Simulation summary

[TPSS] CoCu2S4 (Imma, orthorhombic) (remark: doubtful: it includes the strain energy of another functional's geometry): Co3S4–Cu3S4 mixing energy (Fd-3m endmembers as reference) = -73.64 meV per atom